Computed values

When reacted BCl3 (split into BCl2 (on O) and CH3Cl (with CH3 from the slab, with no bond to the surface)) on α-cristobalite SiO2(101) slab carrying 4.9 OCH3 per nm² of surface (coverage 0.61 per nm²) is calculated with r2SCAN on r2SCAN+rVV10 geometries (remark: other products may be lower), the shift of the vacuum level by the adsorbate (relative to the adsorbate-free surface) is 0.39 eV.